Simulation summary

Crystal & System & Method & Remark & Result \\
\hline
single Br-for-Ti substitution in the top atomic plane of the Si/Ti-terminated C54-TiSi2(131) slab & axes a < b < c, Br relaxes off the site & BEEF-vdW on rescaled rev-vdW-DF2 geometries & the same calculation in rev-vdW-DF2 missed its lab check on pure metals; metastable, as the impurity lies lower away from the site & substitution energy of Br for Ti (Br referenced to gas-phase HBr minus ½ H2, Ti to solid Ti) 0.44 eV \\
one Ni atom filling a single Al vacancy in the top atomic layer of the Al-terminated (100) facet of NiAl & - & RPBE on rescaled rev-vdW-DF2 geometries & the same calculation in rev-vdW-DF2 missed its lab check on pure metals; the clean slab may be magnetic & ΔE_subst with ferromagnetic Ni(s) as source and Al(s) as sink 0.12 eV \\
H in place of one Cu atom 1.8 Å below the Cu(100) surface & H sits at the side of the vacancy, whose formation is included & BEEF-vdW on rescaled rev-vdW-DF2 geometries & the same calculation in rev-vdW-DF2 missed its lab check on pure metals & substitutional energy of H in place of Cu (H from ½ H2 gas, Cu to bulk Cu) 0.72 eV; seg. energy (ref. like site at depth 5.4 Å, negative favors this site) -0.65 eV \\
Ir_W in the outermost atomic layer of W(100) & - & RPBE on rescaled rev-vdW-DF2 geometries & the same calculation in rev-vdW-DF2 missed its lab check on pure metals & reaction energy ΔE for host + Ir(s) → Ir-substituted host + W(s) -1.08 eV; seg. energy (ref. like site at depth 4.6 Å, negative favors this site) -1.58 eV \\
Zn in place of one Ta atom 0.6 Å below the N-terminated ε-TaN(10-11) surface & - & BEEF-vdW on rescaled rev-vdW-DF2 geometries & the same calculation in rev-vdW-DF2 missed its lab check on pure metals & reaction energy ΔE for host + Zn(s) → Zn-substituted host + Ta(s) 1.51 eV; seg. energy (ref. like site at depth 3.7 Å, negative favors this site) -2.19 eV \\
substitutional Nb at the Ru site 4.2 Å below the Al/Ru-terminated RuAl(110) surface & - & RPBE on rescaled rev-vdW-DF2 geometries & the same calculation in rev-vdW-DF2 missed its lab check on pure metals & reaction energy ΔE for host + Nb(s) → Nb-substituted host + Ru(s) 0.50 eV \\
Si-terminated hexagonal MoSi2(10-11) surface with one Si atom of its top plane replaced by Sn & - & r²SCAN+rVV10 on rescaled rev-vdW-DF2 geometries & the same calculation in rev-vdW-DF2 missed its lab check on pure metals & substitutional energy of Sn at the Si site (reference states: crystalline α-Sn and Si) -0.42 eV; seg. energy (ref. like site at depth 4.5 Å, negative favors this site) -2.53 eV \\
one iridium atom incorporated on the silicon sublattice of TiSi at 5.0 Å below the Si/Ti-terminated (210) face & axes b < c < a & BEEF-vdW on rescaled rev-vdW-DF2 geometries & the same calculation in rev-vdW-DF2 missed its lab check on pure metals & reaction energy ΔE for host + Ir(s) → Ir-substituted host + Si(s) 0.85 eV \\
Zr_Ru substitutional defect in amorphous Ru50Zr50 & mean over sites & RPBE on r²SCAN geometries & not checked against measurements; a learned potential made the glass & formation energy of the substitutional atom, bulk Zr and Ru references 0.80 eV \\
Y on Cu's site in amorphous Cu50Ta50 & mean over sites & RPBE on r²SCAN geometries & not checked against measurements; a learned potential made the glass; only 2 sites gave a value & formation energy of the substitutional atom, bulk Y and Cu references 1.42 eV \\
one Rh solute atom at a top-plane substitutional site of the Mo(321) stepped surface & - & r²SCAN+rVV10 on rescaled rev-vdW-DF2 geometries & the same calculation in rev-vdW-DF2 missed its lab check on pure metals & reaction energy ΔE for host + Rh(s) → Rh-substituted host + Mo(s) -0.72 eV; seg. energy (ref. like site at depth 4.0 Å, negative favors this site) -1.25 eV \\
TiN(100) surface with one Ti atom 2.2 Å below it replaced by Br & - & BEEF-vdW on rescaled rev-vdW-DF2 geometries & the same calculation in rev-vdW-DF2 missed its lab check on pure metals; metastable, as a structure with a displaced host atom lies over 1 eV lower & substitution energy of Br for Ti (Br referenced to gas-phase HBr minus ½ H2, Ti to solid Ti) 10.54 eV; seg. energy (ref. like site at depth 4.2 Å, negative favors this site) 0.81 eV \\